TaHfC₂ in R-3m, biaxially strained by -1.5% in the (0001) plane
functional: DFT-PBE
density of states within about 0.2 eV of the Fermi energy: 0.222 states/eV per atom
strain energy E_s: 10.20 meV/atom
average in-plane stress (tensile positive): -9.292 GPa

Ni₂Th in Fd-3m, same cell size and shape as ThIr₂
functional: DFT (r2SCAN)
density of states within about 0.2 eV of the Fermi energy: 1.270 states/eV per atom
maximum local spin moment: 0.000 μ_B

cubic perovskite TiLaO₃, 4 GPa
functional: DFT-PBEsol
density of states within about 0.2 eV of the Fermi energy: 0.383 states/eV per atom

AlCuCoTi in P4mm
functional: DFT (LDA)
density of states within about 0.2 eV of the Fermi energy: 0.714 states/eV per atom
mean Fermi velocity ⟨v_F⟩: 2.959 10⁵ m/s

Ga₂Ag₂SSe₃ in P3m1
functional: PBE+D3(BJ)
density of states within about 0.2 eV of the Fermi energy: 0.406 states/eV per atom

BAlNSb in Pmm2, at 12 GPa
functional: LAK
density of states within about 0.2 eV of the Fermi energy: 0.189 states/eV per atom
mean Fermi velocity ⟨v_F⟩: 8.309 10⁵ m/s

Pd2CoNiTi2Si2 in Pm
functional: revPBE
density of states within about 0.2 eV of the Fermi energy: 0.673 states/eV per atom

HfZrGeN in R3m, +1.5% [0001] uniaxial strain
functional: DFT-PBEsol
density of states within about 0.2 eV of the Fermi energy: 0.398 states/eV per atom
mean Fermi velocity ⟨v_F⟩: 6.300 10⁵ m/s
uniaxial normal stress (compression negative): 1.904 GPa